Simulation summary

r2SCAN+D3(BJ) run on tetragonal LiLuSn₂ (P4/nmm, No. 129) (remark: doubtful: it includes the strain energy of another functional's geometry) finished: E_form = -0.5 eV per atom
r2SCAN+rVV10 run on tetragonal Ni₂PtTa (P4/mmm, No. 123) finished: E_form = -0.4 eV per atom